Calculated properties

We ran harmonic transition-state theory on r2SCAN+rVV10//rev-vdW-DF2 on SiH2I2* → SiH2I* + I* over Si-terminated TaSi2(10-12) in the presence of 3.9 N(CH3)2 per nm² (surface cell area 1.53 nm²) (remark: the same calculation in rev-vdW-DF2 missed its lab check on clean surfaces' barriers; the surface itself rearranges; the layer rearranges into a higher form than its reference, and a lower one may exist; an adsorbed state may be short-lived; only an estimate, as no saddle converged) and found that its log10 of the backward rate constant in s⁻¹ (300 °C, per site at unit coverages) is -1.6.
We ran harmonic transition-state theory on r2SCAN+rVV10//rev-vdW-DF2 on the reaction SiHCl3* → SiHCl2* + Cl* on Ni/Si-terminated NiSi(111) precovered with 7.8 Ni per nm² (1.16 nm² cell) (remark: the same calculation in rev-vdW-DF2 missed its lab check on clean surfaces' barriers; an adsorbed state may be short-lived; only an estimate, as no saddle converged) and found that its log10 of the backward rate constant in s⁻¹ (300 °C, per site at unit coverages) is 0.1.
When the reaction SiH4* + Cl* → SiH3* + HCl* on Ir(111) precovered with 7.8 Cl per nm² (1.03 nm² cell) is calculated with harmonic transition-state theory on optB88-vdW//rev-vdW-DF2 (remark: the same calculation in rev-vdW-DF2 missed its lab check on clean surfaces' barriers; a bond is so stretched that an adsorbate may be little more than its pieces; the layer rearranges into a higher form than its reference, and a lower one may exist; an adsorbed state may be short-lived; the search may have missed a lower arrangement of the layer; only an estimate, as no saddle converged), the log10 of the backward rate constant in s⁻¹ (300 °C, per site at unit coverages) is 4.7.
We ran harmonic transition-state theory on optB88-vdW//rev-vdW-DF2 on the reaction CH3OH* → CH3* + OH* on Rh(211) precovered with 9.4 CO per nm² (1.07 nm² cell) (remark: the same calculation in rev-vdW-DF2 missed its lab check on clean surfaces' barriers; the layer rearranges into a higher form than its reference, and a lower one may exist) and found that its log10 of the backward rate constant in s⁻¹ (300 °C, per site at unit coverages) is -1.5.
When the elementary step AlH2* + NiCl2* → AlH2Cl* + NiCl* on Al-terminated NiAl(100) is calculated with harmonic transition-state theory on RPBE//rev-vdW-DF2 (remark: a lower minimum than the products' lies just after the saddle), the log10 of the backward rate constant in s⁻¹ (300 °C, per site at unit coverages) is 6.4.
When N2* → 2 N* on NH-precovered Ru(10-15) (8.9 NH/nm²) (surface cell area 1.35 nm²) is calculated with harmonic transition-state theory on r2SCAN+rVV10//rev-vdW-DF2 (remark: the same calculation in rev-vdW-DF2 missed its lab check on clean surfaces' barriers; the layer rearranges into a higher form than its reference, and a lower one may exist; the barrier may be too high, as the path starts above the reactants' lowest state), the log10 of the backward rate constant in s⁻¹ (300 °C, per site at unit coverages) is 2.6.
When the reaction Cu(Me-amd)* → Cu* + Me-amd* on Al-terminated θ-CuAl2(001) (Me-amd: N,N'-dimethylacetamidinate) is calculated with harmonic transition-state theory on r2SCAN+rVV10//rev-vdW-DF2 (remark: the same calculation in rev-vdW-DF2 missed its lab check on barriers; the surface itself rearranges; the saddle has no imaginary mode on a rigid slab), the log10 of the backward rate constant in s⁻¹ (300 °C, per site at unit coverages) is 6.4.
We ran harmonic transition-state theory on optB88-vdW//rev-vdW-DF2 on the reaction SiH* → H* + Si* on Si-terminated Mo3Si(110) precovered with 14.8 Si per nm² (surface cell area 1.35 nm²) (remark: the same calculation in rev-vdW-DF2 missed its lab check on clean surfaces' barriers; the surface itself rearranges; the layer has a lower arrangement that the search missed) and found that its log10 of the backward rate constant in s⁻¹ (300 °C, per site at unit coverages) is 4.2.
We ran harmonic transition-state theory on RPBE//rev-vdW-DF2 on the reaction Ti(CH3)Cp2* → Ti(CH3)(Cp)* + (Cp)* on Si/Ti-terminated C54-TiSi2(131) (axes a < b < c) and found that its log10 of the backward rate constant in s⁻¹ (300 °C, per site at unit coverages) is -2.5.
When the reaction Ni(CH2CHCH2)(Cp)* → Ni(cyclo[CCHCHCHCH])(CH2CHCH2)* + H* on Al-terminated Ni2Al3(10-11) is calculated with harmonic transition-state theory on r2SCAN+rVV10//rev-vdW-DF2 (remark: the same calculation in rev-vdW-DF2 missed its lab check on barriers; an adsorbate's ring lies on the surface, and has nearly left its metal; the path may rise further; only an estimate, as no saddle converged), the log10 of the backward rate constant in s⁻¹ (300 °C, per site at unit coverages) is -12.2.
We ran harmonic transition-state theory on RPBE//rev-vdW-DF2 on the reaction Si2H6* → 2 SiH3* on Si-terminated IrSi(011) (axes b < a < c) precovered with 4.4 PF3 per nm² (surface cell area 1.57 nm²) (remark: an adsorbed state may be short-lived; only an estimate, as no saddle converged; further bonds break past the saddle) and found that its log10 of the backward rate constant in s⁻¹ (300 °C, per site at unit coverages) is -1.4.
We ran harmonic transition-state theory on RPBE//rev-vdW-DF2 on SiHCl3(ad) → SiHCl2(ad) + Cl(ad) on Co/Si-terminated CoSi(100) precovered with 13.7 × 10¹⁴ Si atoms/cm² (surface cell area 1.17 nm²) (remark: the saddle is mainly another motion than the bond's breaking) and found that its log10 of the backward rate constant in s⁻¹ (300 °C, per site at unit coverages) is -7.0 and its log10 of the reaction probability per collision from the gas (300 °C) is -14.3.
When the loss of one H atom from adsorbed CH3OH to the Mo(321) surface, leaving CH3O* and H*, at a CH2CHCH2 precoverage of 2.7 per nm² (surface cell area 1.11 nm²) is calculated with harmonic transition-state theory on optB88-vdW//rev-vdW-DF2 (remark: the same calculation in rev-vdW-DF2 missed its lab check on clean surfaces' barriers; the layer rearranges into a higher form than its reference, and a lower one may exist), the log10 of the backward rate constant in s⁻¹ (300 °C, per site at unit coverages) is -2.9.
When *Mo(NH2)(CO)3 → *Mo(CO)3 + *NH2 on β-Mo2N(001) (Mo/N-terminated) is calculated with harmonic transition-state theory on optB88-vdW//rev-vdW-DF2 (remark: the same calculation in rev-vdW-DF2 missed its lab check on barriers; a ligand is bound by another atom than usual), the log10 of the backward rate constant in s⁻¹ (300 °C, per site at unit coverages) is 9.9.
We ran harmonic transition-state theory on optB88-vdW//rev-vdW-DF2 on the reaction of Al(CH3CH(CH2)CH3)3* with ZrCl4* to Al(CH3CH(CH2)CH3)3Cl* + ZrCl3* on the Al-terminated (110) face of D023 ZrAl3 (remark: the same calculation in rev-vdW-DF2 missed its lab check on barriers; a reactant or product has no intact minimum) and found that its log10 of the backward rate constant in s⁻¹ (300 °C, per site at unit coverages) is 4.6.
We ran harmonic transition-state theory on RPBE//rev-vdW-DF2 on the splitting of surface-bound HCl into surface-bound Cl and H on (112)-oriented, Si-terminated tetragonal WSi2 predosed with fluorine to a surface density of 12.1 atoms/nm² (surface cell area 1.24 nm²) (remark: the surface itself rearranges; the layer rearranges into a higher form than its reference, and a lower one may exist; the layer has a lower arrangement that the search missed; the search may have missed a lower arrangement of the layer; may include a further rebuilding of the surface; the saddle is mainly another motion than the bond's breaking) and found that its log10 of the backward rate constant in s⁻¹ (300 °C, per site at unit coverages) is -2.0.